First-principles data

[LAK] Li2PdAl (F-43m) (remark: not checked against measurements): SF, summed over both spins = 37.3 Å⁻², Fermi velocity averaged over the Fermi surface = 9.90 ×10⁵ m/s, density of states at the Fermi level = 0.344 states/(eV atom)